First-principles data

Q: What does DFT (PBEsol) give for the (11-20) surface of GaAl3AsSb3 (space group P3m1) (8.5 Å film)?
A: The conduction band minimum below the vacuum level is 3.93 eV.

Task: estimate the HSE12s result for monoclinic Ba2SrAl2As4(010) (space group No. 12) (slab thickness = 8.3 Å).
Answer: conduction band minimum below the vacuum level 2.99 eV

Q: What does r2SCAN meta-GGA give for rhombohedral PdGaO2(11-20) (space group No. 166) (slab thickness = 5.9 Å)?
A: The conduction band minimum below the vacuum level is 4.78 eV.

Q: What does AM05 give for triclinic BaAgF5(100) (space group No. 2) (slab thickness = 8.3 Å)?
A: The conduction band minimum below the vacuum level is 5.58 eV.

Task: estimate the r2SCAN meta-GGA result for cubic Cs2RuCl6(110) (space group No. 225) (slab thickness = 10.7 Å).
Answer: conduction band minimum below the vacuum level 5.78 eV

Task: estimate the r2SCAN+D3(BJ)-ATM result for orthorhombic CdHg2Se2Te(100) (space group No. 36) (slab thickness = 19.8 Å).
Answer: conduction band minimum below the vacuum level 4.79 eV

Q: What does HSEsol give for a sheet of MnPt3O8 (space group R-3m) (1 layer) (remark: not the ground state)?
A: The conduction band minimum below the vacuum level is 5.72 eV.

Q: What does HSE06 hybrid DFT give for the (11-20) surface of NdTlS2 (space group R-3m) (4.1 Å film) (remark: doubtful: this k-mesh is coarse for a metal)?
A: The conduction band minimum below the vacuum level is 2.60 eV.

Task: estimate the HSE06 hybrid DFT result for the (010) surface of VTaO4 (space group P21/c) (9.4 Å film).
Answer: conduction band minimum below the vacuum level 4.55 eV

Task: estimate the DFT (PBEsol) result for the (11-20) surface of LiLuTe2 (space group R-3m) (10.5 Å film).
Answer: conduction band minimum below the vacuum level 3.79 eV

Task: estimate the r2SCAN meta-GGA result for monoclinic CdSbP(100) (space group No. 5) (slab thickness = 6.6 Å).
Answer: conduction band minimum below the vacuum level 4.38 eV

Task: estimate the vdW-DF-cx result for a sheet of CaMgP2Se6 (space group R3) (3 layers).
Answer: conduction band minimum below the vacuum level 3.83 eV

Task: estimate the HSE06 hybrid DFT result for trigonal NaLi2LaP2(10-10) (space group No. 164) (slab thickness = 11.1 Å).
Answer: conduction band minimum below the vacuum level 3.08 eV

Task: estimate the PBEsol+D3(BJ) result for orthorhombic Ga3NP2(010) (space group No. 44) (slab thickness = 10.9 Å).
Answer: conduction band minimum below the vacuum level 4.85 eV

Task: estimate the r2SCAN meta-GGA result for trigonal Li2TiN2(11-20) (space group No. 164) (slab thickness = 7.6 Å).
Answer: conduction band minimum below the vacuum level 2.63 eV

Q: What does SG4 give for orthorhombic Cu2SiS3(010) (space group No. 43) (slab thickness = 16.5 Å) (remark: doubtful: the result may owe much to the strain of another method's geometry)?
A: The conduction band minimum below the vacuum level is 4.04 eV.

Task: estimate the PBEsol+D3 result for orthorhombic AgInSe2(010) (slab thickness = 12.8 Å).
Answer: conduction band minimum below the vacuum level 4.73 eV

Task: estimate the r2SCAN meta-GGA result for a neutral tin-on-sulfur antisite defect (3-fold site) in a sheet of Sn2S3 (30-site supercell) (remark: doubtful).
Answer: conduction band minimum below the vacuum level 5.20 eV

Q: What does rVV10 give for a 2D sheet of triclinic HgTeCl (space group No. 2) (4 monolayers)?
A: The conduction band minimum below the vacuum level is 4.96 eV.

Q: What does r2SCAN meta-GGA give for the (11-20) surface of SnHgS2 (space group R-3m) (3.6 Å film)?
A: The conduction band minimum below the vacuum level is 3.65 eV.

Q: What does r2SCAN meta-GGA give for the (10-11) surface of Y2Se3 (space group R-3c) (8.8 Å film)?
A: The conduction band minimum below the vacuum level is 4.28 eV.

Task: estimate the AM05 result for the (100) surface of Sr4BiTe2Br (space group I4/mmm) (16.4 Å film).
Answer: conduction band minimum below the vacuum level 1.90 eV

Q: What does HISS give for the (010) surface of NaAuSe2 (space group P21/c) (4.2 Å film)?
A: The conduction band minimum below the vacuum level is 3.27 eV.

Q: What does HSE06 hybrid DFT give for a 2D sheet of monoclinic FeTa2S6 (space group No. 12) (2 monolayers) (remark: doubtful)?
A: The conduction band minimum below the vacuum level is 5.62 eV.